First-principles data

We ran r²SCAN+rVV10 on a F atom occupying an O lattice site in molybdenum oxide tetrachloride (space group I4) (1 out of 4) and found that its total spin moment m_s of the cell is 1 Bohr magnetons and its highest spin magnetic moment among all atomic sites is 0.348 Bohr magnetons. When Bi substituting for Sb in Ba3NiSb2O9 (space group P-3m1) (1 in 4) is calculated with r2SCAN, the total spin moment m_s of the cell is 2 Bohr magnetons and the highest spin magnetic moment among all atomic sites is 1.707 Bohr magnetons. We ran r²SCAN+D4 on a Bi atom occupying a S lattice site in ordered Cs1.5K0.5S (space group P-4m2) (1 out of 8) and found that its total spin moment m_s of the cell is 1 Bohr magnetons and its highest spin magnetic moment among all atomic sites is 0.634 Bohr magnetons. We ran PBEsol on a Mg atom occupying a Sc lattice site in ScGaAlN3 (space group Cmc21) (1 out of 4) (remark: doubtful) and found that its total spin moment m_s of the cell is 0.274 Bohr magnetons and its highest spin magnetic moment among all atomic sites is 0.049 Bohr magnetons. We ran PBEsol on an Au atom occupying a Zn lattice site in wurtz-kesterite Li2ZnSnS4 (doped with 12.5% gold) and found that its total spin moment m_s of the cell is 1 Bohr magnetons and its highest spin magnetic moment among all atomic sites is 0.235 Bohr magnetons. When a neutral missing Na atom (site 1 of 3) in disodium sulfite (space group P-3) (36-atom supercell) is calculated with HLE16, the total spin moment m_s of the cell is 1 Bohr magnetons and the highest spin magnetic moment among all atomic sites is 0.039 Bohr magnetons. We ran PBEsol on an In atom occupying a Ge lattice site (site 2 of 2) in SiGe2N4 (space group P21/m) (1 out of 8) (remark: doubtful: the moment doesn't fit the electron count, so bands are partly filled on this k-mesh) and found that its total spin moment m_s of the cell is 0.851 Bohr magnetons and its highest spin magnetic moment among all atomic sites is 0.161 Bohr magnetons. We ran PBEsol on a N atom occupying an O lattice site (site 3 of 3) in NaCr3O8 (space group C2/m) (1 out of 24) and found that its total spin moment m_s of the cell is 8 Bohr magnetons and its highest spin magnetic moment among all atomic sites is 2.094 Bohr magnetons. We ran PBEsol on a S atom occupying a Cl lattice site in Ba2H2O2ClI (space group P3m1) (1 out of 4) and found that its total spin moment m_s of the cell is 0.955 Bohr magnetons and its highest spin magnetic moment among all atomic sites is 0.338 Bohr magnetons. When a neutral missing N atom (site 5 of 5) in Al3B2N5 (space group R3m) (40-atom supercell) is calculated with r²SCAN+rVV10, the total spin moment m_s of the cell is 1 Bohr magnetons and the highest spin magnetic moment among all atomic sites is 0.063 Bohr magnetons. We ran PBEsol+SOC on W substituting for Ag in AgAlS2 (space group P3m1) (1 in 9) (remark: doubtful: the moment doesn't fit the electron count, so bands are partly filled on this k-mesh) and found that its total spin moment m_s of the cell is 4.505 Bohr magnetons, its highest spin magnetic moment among all atomic sites is 2.294 Bohr magnetons and its magnitude of the largest atomic orbital magnetic moment is 0.071 Bohr magnetons. We ran LDA on a neutral F interstitial in Ga3Al2BAs6 (space group P3m1) (48-atom cell) (remark: doubtful) and found that its total spin moment m_s of the cell is 0.111 Bohr magnetons and its highest spin magnetic moment among all atomic sites is 0.059 Bohr magnetons. We ran optPBE-vdW on a Sb atom occupying a Se lattice site (site 1 of 9) in Hf3Zr2SSe9 (space group P3m1) (1 out of 36) (remark: doubtful: the moment doesn't fit the electron count, so bands are partly filled on this k-mesh) and found that its total spin moment m_s of the cell is 0.569 Bohr magnetons and its highest spin magnetic moment among all atomic sites is 0.111 Bohr magnetons. When Ni substituting for Cu in CaScCuSe3 (space group Cmcm) (1 in 6) is calculated with r2SCAN, the total spin moment m_s of the cell is 1 Bohr magnetons and the highest spin magnetic moment among all atomic sites is 0.812 Bohr magnetons. When a Ru atom occupying a Sn lattice site in cassiterite (tin(IV) oxide) (1 out of 8) is calculated with PBEsol, the total spin moment m_s of the cell is 2 Bohr magnetons and the highest spin magnetic moment among all atomic sites is 1.202 Bohr magnetons. When a Cs atom occupying a Ba lattice site in cubic perovskite BaFeO3 (1 out of 8) is calculated with BEEF-vdW, the total spin moment m_s of the cell is 28.82 Bohr magnetons and the highest spin magnetic moment among all atomic sites is 2.914 Bohr magnetons. When neutral antisite Al on the As sublattice in Al3AsSb2 (space group P63mc) (48-atom supercell) is calculated with r²SCAN+D4 (remark: doubtful: the moment doesn't fit the electron count, so bands are partly filled on this k-mesh), the total spin moment m_s of the cell is 1.778 Bohr magnetons and the highest spin magnetic moment among all atomic sites is 0.307 Bohr magnetons. When Pa substituting for U in Ba3UAgS6 (space group R-3c) (1 in 4) is calculated with PBEsol, the total spin moment m_s of the cell is 3 Bohr magnetons and the highest spin magnetic moment among all atomic sites is 1.034 Bohr magnetons. When a Bi atom occupying a vanadium lattice site (site 3 of 3) in Ba2V3O9 (space group P21) (1 out of 6) is calculated with LDA, the total spin moment m_s of the cell is 0.000 Bohr magnetons and the highest spin magnetic moment among all atomic sites is 0.000 Bohr magnetons. When a neutral missing Sn atom in SrSnGeO5 (space group C2/c) (32-atom supercell) is calculated with r2SCAN, the total spin moment m_s of the cell is 4 Bohr magnetons and the highest spin magnetic moment among all atomic sites is 0.965 Bohr magnetons. We ran rVV10 on a neutral missing I atom in AgC4NH3I (space group P-1) (60-atom supercell) and found that its total spin moment m_s of the cell is 1 Bohr magnetons and its highest spin magnetic moment among all atomic sites is 0.038 Bohr magnetons. When a neutral H interstitial defect in MnGe2Cl6 (space group C2/m) (27-atom supercell) is calculated with r²SCAN-L, the total spin moment m_s of the cell is 14 Bohr magnetons and the highest spin magnetic moment among all atomic sites is 4.485 Bohr magnetons. We ran HSE06 on an As atom occupying a Se lattice site (next to 1 Mn and 2 P) in MnPSe4 (space group C2/m) (1 out of 24) and found that its total spin moment m_s of the cell is 15.53 Bohr magnetons and its highest spin magnetic moment among all atomic sites is 3.630 Bohr magnetons. When a neutral missing Sn atom (6-fold site) in Mn3Sn2S2 (space group R-3m) (28-atom supercell) is calculated with r2SCAN, the total spin moment m_s of the cell is 29.92 Bohr magnetons and the highest spin magnetic moment among all atomic sites is 2.739 Bohr magnetons.